Si(111), with one F on each top Si atom, etch step (*Si)SiF3 + *Si-F → *Si + *Si + SiF4(g) (SiF4 leaving, with a neighbour's F; once the site has reacted with 2 F2), 1.15 nm² cell | r2SCAN+rVV10 (remark: this method missed its lab check on barriers; an adsorbed atom starts beneath the surface) | activation barrier: 1.02 eV | reverse barrier (from the adsorbed products): 1.32 eV
hydroxylated (101) surface of α-cristobalite SiO2, 4.9 OH nm⁻², all single silanols, reaction O-H* + SiMe3(NMe2) + H2O → O-SiMe3* + HNMe2 + H2O (first ligand exchange), periodic surface cell, 1.63 nm² | ωB97M-V//r2SCAN+rVV10 with a CCSD(T) cluster correction (remark: r2SCAN+rVV10 missed its lab check on barriers; a lower path may exist) | activation barrier (from an intermediate): 0.49 eV | transition-state energy (relative to the separated reactants): -1.10 eV | reverse barrier (from the adsorbed products): 0.92 eV | overall barrier (largest rise from any state to a later one, desorption included): 1.01 eV
β-Si3N4(0001) slab capped with 6.0 NH2/nm² and 6.0 NH/nm², etch step (*N)2SnF2 + H2O(g) → (*N)SnF2(OH) + *NH (H2O breaking the Sn-N back bond; once the site has reacted with 1 HF; Sn in place of the reacting Si atom; the site also has a dative bond to *NH2), supercell cross-section 1.50 nm² | rev-vdW-DF2//r2SCAN+rVV10 (remark: r2SCAN+rVV10 missed its lab check on barriers; a higher saddle may lie on the way) | activation barrier (from the adsorbed state): 1.20 eV | transition-state energy (relative to the separated reactants): 0.62 eV | reverse barrier: 0.98 eV
TiN(111) with a full monolayer of O at the next-layer N lattice sites and 1/3 ML H bonded to O, reaction O-H* + HfCp2Cl2 → O-Hf(C5H5)Cl2* + CpH (HfCp2Cl2 = dichlorobis(cyclopentadienyl)hafnium), simulation cell cross-section 0.93 nm² | r2SCAN+rVV10 (remark: this method missed its lab check on barriers; a structure isn't fully relaxed; the path was followed in a higher electronic state) | activation barrier (from the adsorbed state): 1.80 eV | transition-state energy (relative to the separated reactants): 0.72 eV
fluorine-passivated α-Al2O3(0001) with 15.3 fluorine atoms per nm², ligand transfer F* + BCl3 → Cl* + BFCl2, which hands Cl to a top Al atom (originally bonded to 3 O and 3 F), 1.37 nm^2 surface supercell | HSE06-D3(BJ)//r2SCAN+rVV10 (remark: r2SCAN+rVV10 missed its lab check on barriers; a surface atom is also pulled from its site) | activation barrier (from the adsorbed state): 2.76 eV | transition-state energy (relative to the separated reactants): 2.37 eV | reverse barrier (from the adsorbed products): 0.66 eV | overall barrier (largest rise from any state to a later one, desorption included): 2.76 eV
AlN(0001), with NH2 on three in four of the top Al atoms and NH3 on the rest, reaction N-H* + RuCpEt(CO)2 → N-Ru(C5H5)(CO)2* + C2H6 (RuCpEt(CO)2 = dicarbonyl(cyclopentadienyl)(ethyl)ruthenium), 1.00 nm² cell | HSE06-D3(BJ)//r2SCAN+rVV10 (remark: r2SCAN+rVV10 missed its lab check on barriers; a lower path may exist; the polar slab has an unscreened field) | activation barrier (from the adsorbed state): 2.98 eV | transition-state energy (relative to the separated reactants): 2.32 eV
H-covered Si(001)-2×1, reaction Ge2H6(g) + H* → GeH3* + GeH4(g) (exchange with a surface group; the molecule's Ge atom gives one of its own H atoms to the leaving group, and takes the surface's) at a surface Ge atom next to Ge, 2.36 nm² cell | HSE06-D3(BJ)//r2SCAN+rVV10 (remark: not checked against measurements) | activation barrier (from the adsorbed state): 1.70 eV | transition-state energy (relative to the separated reactants): 1.16 eV | reverse barrier (from the adsorbed products): 1.85 eV | overall barrier (largest rise from any state to a later one, desorption included): 1.70 eV
clean W(110) surface, reaction SiMe3(OMe) → C4H11OSi* + H* (by C-H scission; SiMe3(OMe) = methoxytrimethylsilane), simulation cell cross-section 1.13 nm² | rev-vdW-DF2//r2SCAN+rVV10 (remark: r2SCAN+rVV10 missed its lab check on barriers) | activation barrier (from the adsorbed state): 0.35 eV | transition-state energy (relative to the separated reactants): -0.48 eV
clean m-HfO2(-111), etch step *HfF + HF(g) → *HfF-F + H (on 1 O) (HF splitting its H-F bond; once the site has reacted with 1 HF), 1.31 nm^2 surface supercell | rev-vdW-DF2//r2SCAN+rVV10 (remark: not checked against measurements; a higher saddle may lie on the way; the saddle covers only a later part of the step) | activation barrier (from the start of the path): 0.09 eV | transition-state energy (relative to the separated reactants): -1.20 eV
H-terminated Ge(001)-(2×1) except at the reaction site, reaction SiH3Cl(g) → SiH2Cl* + H* (dissociative adsorption) at the two atoms of one dimer (bare Ge and bare Ge), periodic surface cell, 2.56 nm² | HSE06-D3(BJ)//r2SCAN+rVV10 (remark: r2SCAN+rVV10 missed its lab check on barriers) | activation barrier (from the adsorbed state): 0.45 eV | transition-state energy (relative to the separated reactants): -0.05 eV | reverse barrier: 1.82 eV | overall barrier (largest rise from any state to a later one): 0.45 eV
Cu2O(100) with 5.6 bridging OH per nm² (a model of copper's native oxide), reaction O-H* + Hf(OtBu)4 → O-Hf(OtBu)3* + tBuOH (Hf(OtBu)4 = tetrakis(tert-butoxo)hafnium), 1.43 nm² cell | r2SCAN+rVV10 (remark: this method missed its lab check on barriers; crowded by its periodic images; includes a rearrangement of the surface) | activation barrier (from the adsorbed state): 0.37 eV
(111) CaF2, ligand transfer F* + Si(CH3)4 → CH3* + SiF(CH3)3, which hands CH3 to a top Ca atom (originally bonded to 7 F), 1.52 nm^2 surface supercell | r2SCAN+rVV10 (remark: this method missed its lab check on barriers; a lower path may exist) | activation barrier (from the adsorbed state): 2.52 eV | transition-state energy (relative to the separated reactants): 2.17 eV | reverse barrier (from the adsorbed products): 1.17 eV | overall barrier (largest rise from any state to a later one, desorption included): 2.52 eV